A nanosheet of BiSb7S6Se6 was studied in hybrid DFT (HSE06) (remark: doubtful: it includes the strain energy of another functional's geometry), where its mixing energy relative to isostructural Bi4S3Se3 and Sb4S3Se3 sheets equals -1.140 meV per atom.